Calculated properties

cubic Ge1 Rh1 Ru1 Sc1 (F-43m)
functional: r2SCAN meta-GGA
Im ε<sub>inter</sub> at ħω = 3 eV: 14
Im ε<sub>inter</sub> at ħω = 5 eV: 16